Simulation summary

Formula & Symmetry & System & Method & Remark & DOS near E_F (about ±0.2 eV) [states/eV per atom] \\
\hline
CN2Ta3 & Amm2 & (0 1 0)-oriented surface, 13.8 Å thick film & PW91 & - & 0.362 \\
RbNiFeAs2 & I-4m2 & (100) surface, 5.7 Å film & DFT (PBE) & doubtful & 0.953 \\